First-principles data

r²SCAN+rVV10 gives the reaction Ru(EtCp)2 → C14H17Ru* + H* (by C-H scission; Ru(EtCp)2 = bis(ethylcyclopentadienyl)ruthenium) at a full inhibitor layer of (tert-butyl)(dimethylamino)dimethylsilane (bound by SiMe2(tBu)(NMe2) → SiC8H20N* + ½ H2; 1.9 per nm²) on clean (0001) surface of ruthenium (lateral cell area: 1.57 nm²) (remark: an unconfirmed saddle; the inhibitors move aside, over an unknown barrier) a q_Bader of the reacting C atom at the transition state of -0.09 e and a q_Bader of the reacting H atom at the transition state of -0.06 e.